DFT results

Within r²SCAN, a dilute Cu solute in RhIr (R-3m) is found to have a heat of solution of Cu of 0.36 eV, a heat of solution of Cu at saturation of 0.36 eV and a change of volume by one atom of Cu of -2.0 Å³.